Calculated properties

[DFT (PBEsol)] magnesium monoxide (MgO) in Fm-3m, cubic, (110) face, slab thickness = 9.0 Å: computed direct gap Eg,dir = 1.979 eV; vs experiment: bulk MgO (Fm-3m): band gap = 7.83 eV